compound  system  theory  remark  result
La2O3(0001) (hexagonal, hydroxylated, 10.0 OH/nm²)  surface O atom (bonded to 2 La, and to Si of the adsorbate; 0.1 Å above the adsorbate-free surface's top heavy atom) beside reacted SiHCl3 (split into Cl2HSi (on O) and Cl (on La)), 0.83 nm⁻² coverage  r2SCAN ΔSCF on r2SCAN+rVV10 geometries  its lab check passed, but had no case like this; one of several forms of this termination; the surface is metastable, as it has a lower form; the substrate's O line converged slowly; other products may be lower; a little less sure, as it converged slowly  O 1s binding energy shift relative to the substrate peak 2.43 eV; screening component of the substrate-referenced oxygen 1s binding-energy shift 1.06 eV
a-InGaZnO (In:Ga:Zn = 2:3:1)  O atom (neighbours Ga at 1.80 Å (which has 4 O), In at 2.14 Å (6 O), In at 2.14 Å (6 O)), defect-free quenched configuration #6  r2SCAN ΔSCF  not checked against measurements; a learned potential made the glass  ΔBE(O 1s) relative to the O mean in the defect-free film -0.24 eV
non-crystalline ZrO2 layer over a non-crystalline Al2O3 underlayer  O atom (bonded to 3 Zr at 2.02 to 2.25 Å; 4.0 Å from the defect's centre; 4.8 Å into the amorphous ZrO2 from the interface) at interstitial H (charge -1; 2.0 Å into the amorphous ZrO2 from the interface) in a stack  r2SCAN ΔSCF on HSE06 geometries  atoms' shifts narrowly missed their lab check; one small model of the interface  core-level shift (CLS) of O 1s from its mean binding energy inside the pristine (defect-free) amorphous ZrO2 -0.26 eV
a-InGaZnO (In:Ga:Zn = 5:1:6)  O atom (of a hydroxyl; neighbours In at 2.24 Å (which has 6 O), In at 2.25 Å (5 O), Zn at 2.27 Å (5 O); H at 0.970 Å; 0.97 Å from the defect) at interstitial H (charge +1; as a hydroxyl; nearest metals In at 2.6 Å, In at 2.6 Å, Zn at 2.7 Å, Zn at 2.7 Å and In at 3.0 Å)  r2SCAN ΔSCF  a learned potential made the glass; without the cell's charged background, about 0.2 eV higher per unit of positive charge  ΔBE(O 1s) relative to the O mean in the defect-free film 1.30 eV
model 2 of the amorphous SiO2/amorphous InGaZnO4 heterostructure  O atom (bonded to 1 H at 0.97 Å and 1 Si at 1.58 Å with an angle of 128°; bonded to the added H; 4.2 Å into the amorphous SiO2 from the interface) at an O vacancy with added H (charge +3; 4.6 Å into the amorphous SiO2 from the interface) in a stack  PBEsol ΔSCF on HSE06 geometries  atoms' shifts narrowly missed their lab check; one small model of the interface; includes a wider rearrangement of the stack; atoms move off their sites; the passivant doesn't stay bonded at the defect; includes this model's interface dipole  core-level shift (CLS) of O 1s from its mean binding energy inside the pristine (defect-free) amorphous InGaZnO4 3.33 eV; initial-state (IS) core-level shift ΔEIS of O 1s, with the mean binding energy inside the defect-free amorphous InGaZnO4 taken as zero 1.36 eV; final-state shift ΔEFS(O 1s) vs. the mean line inside a-InGaZnO4 without the defect 1.97 eV
monoclinic HfO2(001) after fluorination, with 7.6 F atoms/nm² in bridge sites  O atom (bonded to 2 H, and to Hf of the surface; donating an H bond to O) of intact adsorbed H2O, 0.95 nm⁻² coverage  r2SCAN ΔSCF on r2SCAN+rVV10 geometries  not checked against measurements; one of several forms of this termination; the surface is metastable, as it has a lower form  O 1s BE shift from O with 2 bonded H neighbors in H2O vapor 0.15 eV; initial-state component of the O 1s binding energy shift with respect to O coordinated by 2 H atoms in gaseous H2O 2.31 eV; final-state relaxation contribution to the O 1s chemical shift from oxygen bonded to 2 hydrogen atoms in the free H2O molecule -2.16 eV
clean CoSi2(111) surface with Si–Co–Si trilayer termination  O atom (bonded to C; one of 7 alike) of intact adsorbed Co2(CO)8, 0.91 nm⁻² coverage  RPBE ΔSCF on r2SCAN+rVV10 geometries  not checked against measurements; at best metastable, as a reacted form is lower; a charge-transfer final state, so the main line may lie higher  ΔEB(O 1s) + Φ(adsorbate-free surface), relative to the average over 6 O bonded to C in gaseous Co2(CO)8 -1.72 eV
non-crystalline Al2O3 layer over a non-crystalline InGaZnO4 underlayer  O atom (bonded to 1 S at 1.54 Å, 1 Al at 1.87 Å and 1 In at 2.43 Å; bonded to the added S; at the interface) at an O vacancy with added S (charge +6; 0.9 Å into the amorphous InGaZnO4 from the interface) in a stack  HSE06 ΔSCF  atoms' shifts narrowly missed their lab check; one small model of the interface; includes a wider rearrangement of the stack; an unsure alignment; atoms move off their sites  O 1s chemical shift relative to the same atom in the absence of the defect 4.24 eV
pristine (001) facet of C54-type TiSi2  O atom (bonded to Si and Ti of the surface) of reacted SO2 (split into 2 × O (on Si and Ti) and S (on Si and Ti)), 0.64 nm⁻² coverage  RPBE ΔSCF on r2SCAN+rVV10 geometries  not checked against measurements; the thin slab distorts; the surface is metastable, as it has a lower form; other products may be lower  BE(O 1s) + Φ(adsorbate-free surface) − BE(O 1s, O bonded to S in SO2 gas) -6.18 eV
amorphous oxide of In and Ga in the atomic ratio 1:5  O atom (neighbours Ga at 1.83 Å (which has 4 O), Ga at 1.84 Å (4 O), Ga at 1.95 Å (5 O)), defect-free quenched configuration #7  LAK ΔSCF on r2SCAN geometries  not checked against measurements; a learned potential made the glass  ΔBE(O 1s) relative to the O mean in the defect-free film 0.49 eV
a-InGaZnO (In:Ga:Zn = 10:1:1)  O atom (neighbours Ga at 1.84 Å (which has 4 O), In at 2.05 Å (6 O), In at 2.10 Å (5 O); 3.77 Å from the defect) at interstitial H (charge -1; as H on metal; nearest metals Zn at 1.9 Å, Ga at 2.0 Å, In at 2.1 Å, In at 3.1 Å and In at 3.1 Å)  r2SCAN ΔSCF  not checked against measurements; a learned potential made the glass; usually not the lowest form at this charge; without the cell's charged background, about 0.2 eV higher per unit of positive charge  ΔBE(O 1s) relative to the O mean in the defect-free film -0.03 eV
amorphous oxide of In and Zn in the atomic ratio 2:1  O atom (neighbours In at 2.04 Å (which has 6 O), In at 2.05 Å (5 O), In at 2.11 Å (5 O)), defect-free quenched configuration #8  LAK ΔSCF on r2SCAN geometries  not checked against measurements; a learned potential made the glass  ΔBE(O 1s) relative to the O mean in the defect-free film -0.33 eV
bare Cu2O(111)  O atom (bonded to H and C, and to Cu of the surface; donating an H bond to O) of intact adsorbed iPrOH, coverage 0.81 per nm²  r2SCAN ΔSCF on r2SCAN+rVV10 geometries  not checked against measurements; another termination may be more stable; the surface is metastable, as it has a lower form; includes a rearrangement of the slab  ΔBE of O 1s with respect to O bonded to H and C in isolated gas-phase iPrOH 0.08 eV; initial-state part of the O 1s shift (relative to O bonded to H and C in gaseous iPrOH) 2.50 eV; final-state (screening) part of the O 1s shift (relative to O bonded to H and C in gaseous iPrOH) -2.42 eV
non-crystalline Al2O3 layer over a non-crystalline In3GaZn2O8 underlayer  O atom (bonded to 1 H at 0.99 Å, 1 Al at 1.94 Å and 1 In at 2.27 Å; bonded to the added H; 0.6 Å into the amorphous In3GaZn2O8 from the interface) at an In vacancy with added H (charge 0; 1.7 Å into the amorphous In3GaZn2O8 from the interface) in a stack  PBEsol ΔSCF on HSE06 geometries  atoms' shifts narrowly missed their lab check; one small model of the interface  core-level shift (CLS) of O 1s from its mean binding energy inside the pristine (defect-free) amorphous In3GaZn2O8 0.86 eV; initial-state (IS) core-level shift ΔEIS of O 1s, with the mean binding energy inside the defect-free amorphous In3GaZn2O8 taken as zero -0.13 eV; final-state shift ΔEFS(O 1s) vs. the mean line inside a-In3GaZn2O8 without the defect 0.99 eV
amorphous Hf0.5Zr0.5O2 on amorphous SiO2  O atom (bonded to 2 Zr at 2.04 to 2.12 Å and 1 Hf at 2.21 Å; 3.5 Å from the defect's centre; 1.3 Å into the amorphous Hf0.5Zr0.5O2 from the interface) at an O vacancy (charge +2; 2.7 Å into the amorphous Hf0.5Zr0.5O2 from the interface) in a stack  r2SCAN ΔSCF on HSE06 geometries  atoms' shifts narrowly missed their lab check; one small model of the interface; includes a wider rearrangement of the stack; atoms move off their sites  O 1s chemical shift relative to the same atom in the absence of the defect 1.22 eV
zircon-type O4SiZr  vacant O site adjacent to the H interstitial (Vac_O–H_i), charge -3, atom: O with 1 Si at 1.58 Å and 1 Zr at 2.00 Å, 4.3 Å from the defect  HSE06 ΔSCF on r2SCAN geometries  such values missed their lab check  EB(O 1s) − EB(O 1s, perfect crystal) -1.52 eV
non-crystalline HfO2 layer over a non-crystalline In2O3 underlayer  O atom (bonded to 1 H at 0.97 Å and 3 In at 2.11 to 2.35 Å; bonded to the added H; 2.3 Å into the amorphous In2O3 from the interface) at an O vacancy with added NH (charge +5; spin moment 1 μB; 1.3 Å into the amorphous In2O3 from the interface) in a stack  HSE06 ΔSCF  atoms' shifts narrowly missed their lab check; one small model of the interface; the mean of any spin-split line; includes a wider rearrangement of the stack; atoms move off their sites; the passivant doesn't stay bonded at the defect  core-level shift (CLS) of O 1s from its mean binding energy inside the pristine (defect-free) amorphous In2O3 2.48 eV
amorphous oxide of Ga and Zn in the atomic ratio 1:5  O atom (neighbours Zn at 1.84 Å (which has 4 O), Zn at 1.88 Å (4 O), Zn at 1.89 Å (4 O); 3.46 Å from the defect) at an O vacancy holding one H (charge -1; as H on metal; the missing O was bonded to 4 Zn; nearest metals Zn at 1.6 Å, Zn at 1.8 Å, Zn at 2.1 Å, Zn at 2.3 Å and Zn at 3.1 Å)  HSE06 ΔSCF on r2SCAN geometries  not checked against measurements; a learned potential made the glass; it may ionize in a larger cell; metals trap two of the electrons, and in HSE06 such forms are almost never as stable as charge +1; without the cell's charged background, about 0.2 eV higher per unit of positive charge  ΔBE(O 1s) relative to the O mean in the defect-free film -0.79 eV
a-InGaZnO (In:Ga:Zn = 1:3:6)  O atom (neighbours Ga at 1.83 Å (which has 4 O), Zn at 2.03 Å (4 O), In at 2.10 Å (6 O)), defect-free quenched configuration #7  LAK ΔSCF on r2SCAN geometries  not checked against measurements; a learned potential made the glass  ΔBE(O 1s) relative to the O mean in the defect-free film -0.32 eV
α-cristobalite SiO2(101) surface with 4.9 single silanol groups per nm²  O atom (in C9H17N2O3Zr; bonded to O and C; accepting an H bond from O) of the adsorbed product of the step O-Zr(C5H5)(NMe2)2* + O3 → O-Zr(C5H5)(NMe2)(NMeCH2-OOOH)* (earlier: ZrCp(NMe2)3 binds at O-H and loses NMe2 as HNMe2), 0.61 nm⁻² coverage  r2SCAN ΔSCF on r2SCAN+rVV10 geometries  not checked against measurements; the product may have lower forms; less sure, as electrons probably drifted into a level that the hole pulls down  O 1s BE shift (reference: O attached to O in O3 vapor) -2.59 eV; O 1s binding-energy shift due to final-state effects (relative to O bonded to O in O3 gas) -1.97 eV
bare Cu(111)  O atom (bonded to O, and to 2 Cu of the surface) of intact adsorbed HO2, coverage 1.14 per nm²  RPBE ΔSCF on r2SCAN+rVV10 geometries  not checked against measurements; at best metastable, as a reacted form is lower  work-function-corrected O 1s binding energy shift vs. O with 2 bonded H neighbours in H2O vapour (Φ of the adsorbate-free surface added) -4.61 eV
baddeleyite (O2Zr)  Ca substituting for Zr adjacent to a vacant O site (Ca_Zr–Vac_O), charge 0, on the O site with 3 Zr at 2.05 to 2.16 Å, atom: O with 2 Zr at 1.98 to 2.08 Å and 1 Ca at 2.20 Å, 2.2 Å from the defect  HSE06 ΔSCF on r2SCAN geometries  such values missed their lab check  O 1s core-level shift relative to the same site in the perfect crystal -0.58 eV; ΔEB(O 1s) relative to the perfect-crystal O site average -0.83 eV
amorphous HfO2/monolayer MoS2 stack  O atom (bonded to 2 Hf at 1.97 to 1.98 Å with an angle of 102°; 0.0 Å from the defect's centre; 1.2 Å into the amorphous HfO2 from the interface) at an O dangling bond (backed by two Hf) (charge -1; 1.2 Å into the amorphous HfO2 from the interface) in a stack  HSE06 ΔSCF on HSE06+D3(BJ) geometries  atoms' shifts narrowly missed their lab check; one small model of the interface  core-level shift (CLS) of O 1s from its mean binding energy inside the pristine (defect-free) amorphous HfO2 -1.62 eV
amorphous In-Ga-Zn oxide (In:Ga:Zn = 3:2:1)  O atom (of a hydroxyl; neighbours Zn at 2.08 Å (which has 4 O), In at 2.15 Å (6 O), In at 2.32 Å (6 O); H at 0.999 Å; 1.0 Å from the defect) at interstitial H (charge +1; as a hydroxyl; nearest metals In at 2.5 Å, Zn at 2.5 Å, Zn at 2.8 Å, In at 2.9 Å and In at 3.0 Å)  LAK ΔSCF on r2SCAN geometries  a learned potential made the glass; without the cell's charged background, about 0.2 eV higher per unit of positive charge  ΔBE(O 1s) relative to the O mean in the defect-free film 1.42 eV